Compound	Case	Theory	Remark	Mean differential reaction energy over the range from zero to this coverage [eV]
aluminum (100) surface, bare before adsorption, with 0.8 × 10¹⁴ I atoms/cm² adsorbed	reaction 1/2 I2(g) → I(surface), 1.27 nm² surface cell	RPBE//r2SCAN+rVV10	r2SCAN+rVV10 missed its lab check	-0.99